Computed values

Calculations on TiCu2Au [F-43m] with r²SCAN yield a number of electrons in occupied 3d states per Ti atom of 3.0, an occupied Ti 3d band centre relative to EF of -2.09 eV, a number of electrons in occupied 3d states per Cu atom of 9.7, an occupied Cu 3d band centre relative to EF of -2.92 eV, a number of electrons in occupied 5d states per Au atom of 9.5 and an occupied Au 5d band centre relative to EF of -5.58 eV.